Calculated properties

Task: estimate the r2SCAN+rVV10 result for a surface Mo atom (bonded to 10 Mo, and to Cl and W of the adsorbate; 0.1 Å above the adsorbate-free surface's top heavy atom) beside intact adsorbed WOCl4 on pristine molybdenum (110) substrate (θ = 0.89 nm⁻²) (remark: partly dissociated, with a bond stretched by over 18%; at best metastable, as a reacted form is lower).
Answer: smallest bond length d(Mo–Mo) 2.67 Å, maximum Mo–Mo bond length 3.18 Å, distance from surface Mo to the bonded Cl atom of the adsorbate 2.60 Å and distance from surface Mo to the bonded W atom of the adsorbate 2.93 Å